Calculated properties

We ran HSE06 ΔSCF on r²SCAN+rVV10 geometries on an Al atom (bonded to O and 2 C, and to F of the surface) of intact adsorbed AlMe2(OiPr) on fluorinated monoclinic HfO2(-111), with 18.3 F per nm² (coverage 0.76 per nm²) (remark: its lab check passed, but had no case like this; the surface is metastable, as it has a lower form; its calibration, in a metal, may not carry over; a bond of the surface opens) and found that its binding energy Eb of the aluminum 2p3/2 level with respect to the vacuum level of the surface without adsorbates (calibrated to one measured line) is 80.32 eV.